Na2MgMnO4 [P2/c] was studied in r2SCAN+U, where its net magnetic moment equals 0.00 μB per atom.

Within DFT (r2SCAN), L12 MnZn3 [Pm-3m] is found to have a net magnetic moment of 0.00 μB per atom.

Within DFT (r2SCAN), ZnSe2 [P-42_1m] is found to have a net magnetic moment of 0.00 μB per atom.

Ca3Ge [Pm-3m] was studied in DFT (r2SCAN), where its net magnetic moment equals 0.00 μB per atom.

Ba(C6H4O2N)(NO3) [P-1] was studied in r2SCAN+rVV10, where its net magnetic moment equals 0.00 μB per atom.

Within DFT (r2SCAN), Ti4CN3 [R-3m] is found to have a net magnetic moment of 0.00 μB per atom.

La3Ga3Al2SnO14 [P321] was studied in DFT (r2SCAN), where its net magnetic moment equals 0.00 μB per atom.

Within DFT (r2SCAN), Ba2O(SeO4) [C2/m] is found to have a net magnetic moment of 0.00 μB per atom.

Within DFT (r2SCAN), Ca3Ga(BO3)3 [R-3] is found to have a net magnetic moment of 0.00 μB per atom.

Sc3VO6 [R-3] was studied in hybrid DFT (HSE06), where its net magnetic moment equals 0.20 μB per atom.

ordered GeTe0.5S0.5 [P2_1/m] was studied in r2SCAN+rVV10, where its net magnetic moment equals 0.00 μB per atom.

NaAlTe2 [I4/mcm] was studied in DFT (r2SCAN), where its net magnetic moment equals 0.00 μB per atom.

Within DFT (r2SCAN), Y3Ir [Pnma] is found to have a net magnetic moment of 0.00 μB per atom.

Within hybrid DFT (HSE06), TlYS2 [R-3m] is found to have a net magnetic moment of 0.00 μB per atom.

Within hybrid DFT (HSE06), Sr3Sc4O9 [R3] is found to have a net magnetic moment of 0.00 μB per atom.

Magnéli phase V5O9 [P-1] was studied in r2SCAN+rVV10, where its net magnetic moment equals 0.50 μB per atom.

Ti3Sb [I4/mcm] was studied in DFT (r2SCAN) (remark: the magnetic order is undecided), where its net magnetic moment equals 0.00 μB per atom.

Al4SiC4 [Pnma] was studied in DFT (r2SCAN), where its net magnetic moment equals 0.00 μB per atom.

Ti2ZnB2 [Cmmm] was studied in DFT (r2SCAN), where its net magnetic moment equals 0.00 μB per atom.

Cd6MnO8 [Fm-3m] was studied in hybrid DFT (HSE06), where its net magnetic moment equals 0.00 μB per atom.

Within DFT (r2SCAN), Ba2CdRuO6 [Fm-3m] is found to have a net magnetic moment of 0.20 μB per atom.

LaPrMn4Si4 [P4/mmm] was studied in DFT (r2SCAN) (remark: 4f moments left out), where its net magnetic moment equals 0.00 μB per atom.

Cd2OS [I-42d] was studied in r2SCAN+U, where its net magnetic moment equals 0.00 μB per atom.

FePt3 [P-6m2] was studied in DFT (r2SCAN), where its net magnetic moment equals 0.96 μB per atom. When FePt3 (disordered fcc, Fm-3m) is measured, the saturation moment per atom is 1 μB (disordered by cold working, low temperature).

Within r2SCAN+rVV10, Hg2CdTeS2 [Cmc21] is found to have a net magnetic moment of 0.00 μB per atom.

double perovskite Sr2EuSbO6 was studied in DFT (r2SCAN), where its net magnetic moment equals 0.60 μB per atom.

Li2CaI4 [P4_122] was studied in DFT (r2SCAN), where its net magnetic moment equals 0.00 μB per atom.

Within r2SCAN+rVV10, ZnGaAlO4 [Imma] is found to have a net magnetic moment of 0.00 μB per atom.

HfPS [Immm] was studied in hybrid DFT (HSE06), where its net magnetic moment equals 0.00 μB per atom.

Within DFT (r2SCAN), DyFe6Ga6 [Immm] (remark: 4f moments left out) is found to have a net magnetic moment of 1.01 μB per atom.

Sr2HgP2 [I4/mmm] was studied in DFT (r2SCAN), where its net magnetic moment equals 0.00 μB per atom.

ordered PbSe0.75S0.25 [P4/mmm] was studied in r2SCAN+rVV10, where its net magnetic moment equals 0.00 μB per atom.